First-principles data

[r²SCAN] amorphous InGaZnO4 of low density (4.75 g/cm³), Zn atom (neighbours O at 1.93, 1.94 and 2.02 Å; H at 1.78 and 1.80 Å; nearest metal Zn at 2.83 Å; 1.78 Å from the defect) at an O vacancy holding two H (charge +1; as two H on metals; the missing O was bonded to 1 In and 3 Zn; nearest metals Zn at 1.8 Å, In at 2.0 Å, Zn at 2.1 Å, Zn at 3.0 Å and Zn at 3.1 Å) (remark: a learned potential made the glass; the structure isn't a minimum in HSE06; the isotropic part lacks core polarization; this form is never the stable one in HSE06): a_iso(⁶⁷Zn) = -53.6 MHz, ⁶⁷Zn hyperfine principal value (smallest in magnitude) = -36.9 MHz, intermediate-magnitude ⁶⁷Zn A-tensor principal component = -55.1 MHz, zinc-67 principal hyperfine parameter A of largest magnitude = -68.7 MHz
[HSE06 on r²SCAN geometries] non-crystalline In-Zn oxide of metal composition In:Zn = 1:5, Zn atom (neighbours O at 1.90, 1.95 and 2.09 Å; nearest metal Zn at 2.66 Å; 1.29 Å from the defect) with the most spin in its sphere at an O vacancy (charge +1; the missing O was bonded to 1 In and 3 Zn; nearest metals Zn at 1.3 Å, Zn at 1.7 Å, Zn at 2.3 Å, In at 2.6 Å and Zn at 3.3 Å) (remark: not checked against measurements; a learned potential made the glass; it may ionize in a larger cell; the isotropic part lacks core polarization; this form is never the stable one in HSE06): a_iso(⁶⁷Zn) = 276 MHz, ⁶⁷Zn hyperfine principal value (smallest in magnitude) = 265 MHz, intermediate-magnitude ⁶⁷Zn A-tensor principal component = 268 MHz, zinc-67 principal hyperfine parameter A of largest magnitude = 295 MHz
[LAK on r²SCAN geometries] non-crystalline In-Zn oxide of metal composition In:Zn = 1:3, Zn atom (neighbours O at 1.90, 1.97 and 1.99 Å; H at 1.70 Å; nearest metal Zn at 2.85 Å; 1.7 Å from the defect) at interstitial H (charge 0; as H on metal; nearest metals Zn at 1.6 Å, Zn at 1.7 Å, Zn at 2.8 Å, In at 2.9 Å and Zn at 3.4 Å) (remark: a learned potential made the glass; the structure isn't a minimum in HSE06; the isotropic part lacks core polarization; this form is never the stable one in HSE06): a_iso(⁶⁷Zn) = -16.5 MHz, ⁶⁷Zn hyperfine principal value (smallest in magnitude) = -7.0 MHz, intermediate-magnitude ⁶⁷Zn A-tensor principal component = -16.9 MHz, zinc-67 principal hyperfine parameter A of largest magnitude = -25.5 MHz
[LAK on r²SCAN geometries] amorphous Ga-Zn oxide (Ga:Zn = 1:5), Zn atom (neighbours O at 1.95, 1.98, 2.03 and 2.13 Å; nearest metal Zn at 2.87 Å; 3.05 Å from the defect) at an O vacancy (charge +1; the missing O was bonded to 4 Zn; nearest metals Zn at 1.8 Å, Zn at 2.3 Å, Zn at 2.5 Å, Zn at 2.7 Å and Zn at 3.1 Å) (remark: not checked against measurements; a learned potential made the glass; it may ionize in a larger cell; the isotropic part lacks core polarization; this form is never the stable one in HSE06): a_iso(⁶⁷Zn) = 21.6 MHz, ⁶⁷Zn hyperfine principal value (smallest in magnitude) = 19.4 MHz, intermediate-magnitude ⁶⁷Zn A-tensor principal component = 20.5 MHz, zinc-67 principal hyperfine parameter A of largest magnitude = 25.0 MHz
[LAK on r²SCAN geometries] amorphous Ga-Zn oxide (Ga:Zn = 1:1), Zn atom (neighbours O at 1.88, 1.99, 2.04 and 2.13 Å; nearest metal Zn at 2.75 Å; 5.11 Å from the defect) at an O vacancy (charge +1; the missing O was bonded to 2 Ga and 1 Zn; nearest metals Zn at 1.9 Å, Ga at 2.1 Å, Ga at 2.3 Å, Ga at 3.2 Å and Zn at 3.2 Å) (remark: not checked against measurements; a learned potential made the glass; it may ionize in a larger cell; the isotropic part lacks core polarization; this form is never the stable one in HSE06): a_iso(⁶⁷Zn) = 22.1 MHz, ⁶⁷Zn hyperfine principal value (smallest in magnitude) = 21.1 MHz, intermediate-magnitude ⁶⁷Zn A-tensor principal component = 21.8 MHz, zinc-67 principal hyperfine parameter A of largest magnitude = 23.2 MHz
[r²SCAN] non-crystalline In-Zn oxide of metal composition In:Zn = 1:2, Zn atom (neighbours O at 1.93, 2.03, 2.05 and 2.10 Å; H at 1.76 Å; nearest metal In at 3.02 Å; 1.76 Å from the defect) at interstitial H (charge 0; as H on metal; nearest metals Zn at 1.8 Å, Zn at 1.8 Å, In at 3.0 Å, In at 3.1 Å and Zn at 3.2 Å) (remark: a learned potential made the glass; the structure isn't a minimum in HSE06; the isotropic part lacks core polarization; this form is never the stable one in HSE06): a_iso(⁶⁷Zn) = -35.1 MHz, ⁶⁷Zn hyperfine principal value (smallest in magnitude) = -20.9 MHz, intermediate-magnitude ⁶⁷Zn A-tensor principal component = -34.1 MHz, zinc-67 principal hyperfine parameter A of largest magnitude = -50.4 MHz
[HSE06 on r²SCAN geometries] amorphous mixed oxide of indium, gallium and zinc in the atomic proportions 1:3:6, Zn atom (neighbours O at 1.94, 2.00 and 2.03 Å; nearest metal Zn at 2.84 Å; 1.81 Å from the defect) with the most spin in its sphere at an O vacancy (charge +1; the missing O was bonded to 4 Zn; nearest metals Zn at 1.8 Å, Zn at 2.1 Å, Zn at 2.7 Å, Zn at 2.8 Å and Ga at 3.5 Å) (remark: not checked against measurements; a learned potential made the glass; the isotropic part lacks core polarization; this form is never the stable one in HSE06): a_iso(⁶⁷Zn) = 375 MHz, ⁶⁷Zn hyperfine principal value (smallest in magnitude) = 364 MHz, intermediate-magnitude ⁶⁷Zn A-tensor principal component = 365 MHz, zinc-67 principal hyperfine parameter A of largest magnitude = 396 MHz
[LAK on r²SCAN geometries] amorphous In-Ga-Zn oxide (In:Ga:Zn = 1:1:2), Zn atom (neighbours O at 1.85, 1.86 and 2.02 Å; nearest metal In at 3.05 Å; 2.39 Å from the defect) at an O vacancy (charge +1; the missing O was bonded to 1 In, 1 Ga and 2 Zn; nearest metals In at 1.8 Å, Zn at 2.4 Å, Zn at 2.4 Å, Ga at 2.7 Å and Zn at 3.4 Å) (remark: not checked against measurements; a learned potential made the glass; the isotropic part lacks core polarization; this form is never the stable one in HSE06): a_iso(⁶⁷Zn) = -14.3 MHz, ⁶⁷Zn hyperfine principal value (smallest in magnitude) = -5.7 MHz, intermediate-magnitude ⁶⁷Zn A-tensor principal component = -14.9 MHz, zinc-67 principal hyperfine parameter A of largest magnitude = -22.2 MHz